crystal & symmetry & system & functional & remark & result \\
\hline
tetragonal RbGaCuN$_2$ & P$\bar{4}$m2 & +2% axial strain in the [001] direction & LDA & - & density of states within about 0.2 eV of the Fermi energy 0.790 states/eV per atom; strain energy per atom 1.389 meV per atom \\
In4As3N & P-43m & - & LAK & doubtful & density of states within about 0.2 eV of the Fermi energy 0.031 states/eV per atom \\
rhombohedral TiFe$_3$O$_6$ & R3 & - & LDA & - & density of states within about 0.2 eV of the Fermi energy 0.514 states/eV per atom; spin polarization ratio near the Fermi energy -67.15 %; largest single-site spin moment (m$_{max}$) 3.306 μ_B \\
orthorhombic PdNiSi$_2$ & Pmn2$_1$ & - & LDA & doubtful & density of states within about 0.2 eV of the Fermi energy 0.240 states/eV per atom \\
hexagonal LaCu$_2$ & P6/mmm & at a pressure of 2 GPa & PBE & - & density of states within about 0.2 eV of the Fermi energy 0.641 states/eV per atom; average Fermi velocity 5.202 10⁵ m/s \\
trigonal TaVN$_2$ & P3m1 & at a pressure of 4.5 GPa & PBE & - & density of states within about 0.2 eV of the Fermi energy 0.414 states/eV per atom; average Fermi velocity 2.566 10⁵ m/s \\
trigonal Ga$_2$InN$_2$Sb & P3m1 & - & r2SCAN+rVV10 & - & density of states within about 0.2 eV of the Fermi energy 0.186 states/eV per atom \\
CoPdPt2Ge2Si2 & I4mm & +1.5% biaxial strain in the (001) plane, other dimensions held & PW91 & - & density of states within about 0.2 eV of the Fermi energy 0.220 states/eV per atom \\
trigonal ZnGe$_2$SiO$_5$ & P3m1 & - & LDA & - & density of states within about 0.2 eV of the Fermi energy 0.113 states/eV per atom \\
orthorhombic Mo$_5$Cr$_2$ & Fmmm & biaxial ε$_∥$ = +2%, (001) plane & revPBE & - & density of states within about 0.2 eV of the Fermi energy 0.753 states/eV per atom \\
MnTaN2 & P-6m2 & - & r²SCAN & not the ground state & density of states within about 0.2 eV of the Fermi energy 0.247 states/eV per atom; average Fermi velocity 2.207 10⁵ m/s; spin polarization ratio near the Fermi energy 84.50 %; largest single-site spin moment (m$_{max}$) 3.738 μ_B \\
rhombohedral GeSi$_2$C$_2$ & R3m & - & optB88-vdW & - & density of states within about 0.2 eV of the Fermi energy 0.226 states/eV per atom \\